First-principles data

ZrSnS3Se (Pmn21), substitutional In impurity at the Sn site, 1-in-4 replacement by mBEEF (remark: doubtful: it includes the strain energy of another functional's geometry) -> energy of substitution 0.60 eV
potassium silver selenide (KAgSe) (P4/nmm), substitutional Au impurity at the Ag site, 1-in-8 replacement by r²SCAN -> energy of substitution 0.36 eV
cadmium mercury zinc telluride (CdHg2ZnTe4) (P-42m), substitutional In impurity at the Zn site, 1-in-4 replacement by vdW-DF2 (remark: doubtful: it includes the strain energy of another functional's geometry) -> energy of substitution 0.21 eV
intermetallic TaPt9Ga2 (P4/mmm), substitutional Cd impurity at the Ga site, 1-in-8 replacement by SevenNet-l3i5 (machine-learned potential) -> energy of substitution 0.80 eV
NbW2S3Te3 (Cm), N substituting for S (site 2 of 3), 1 in 9 by HSE06 (remark: doubtful: it includes the strain energy of another functional's geometry) -> energy of substitution 1.72 eV
tungsten diarsenide (WAs2) (C2/m), substitutional Hf impurity at the W site, 1-in-12 replacement by HSE06 -> energy of substitution -1.93 eV
InSbSnS (R3m), substitutional Hg impurity at the In site, 1-in-8 replacement by WC (remark: doubtful: it includes the strain energy of another functional's geometry) -> energy of substitution 0.47 eV
orthorhombic barium titanium oxide, substitutional Au impurity at the Ti site, 1-in-6 replacement by LDA (remark: doubtful: it includes the strain energy of another functional's geometry) -> energy of substitution 10.54 eV
gold (Au), Zr on a lattice site, 1-in-27 replacement by PBEsol (remark: doubtful) -> energy of substitution -1.59 eV
magnesium scandium oxide (Mg3Sc9O2) (P-3m1), substitutional Cd impurity at the Mg site (site 2 of 2), 1-in-6 replacement by PBEsol -> energy of substitution -0.84 eV
thorium cobalt phosphide (ThCo2P2) (P4/nmm), substitutional Sb impurity at the P site (4-fold site), 1-in-12 replacement by PBEsol -> energy of substitution 2.62 eV
titanium hafnium niobium carbide (TiHf4NbC6) (P3m1), substitutional P impurity at the C site (site 1 of 6), 1-in-24 replacement by r²SCAN (remark: doubtful) -> energy of substitution 0.96 eV
rhombohedral aluminium carbide (R-3m), substitutional As impurity at the C site (5-fold site), 1-in-27 replacement by MACE-MPA-0 (machine-learned potential) -> energy of substitution 1.77 eV
Pt2PdGe (Fmmm), Fe substituting for Pt (13-fold site), 1 in 16 by r²SCAN+rVV10 (remark: doubtful: it includes the strain energy of another functional's geometry) -> energy of substitution 0.53 eV
Ba2MgB2O6 (R-3m), Cl substituting for O, 1 in 24 by PBEsol+D3(BJ) -> energy of substitution 5.08 eV
intermetallic NbWMoCu (F-43m), substitutional Pd impurity at the Cu site, 1-in-8 replacement by r²SCAN -> energy of substitution -0.42 eV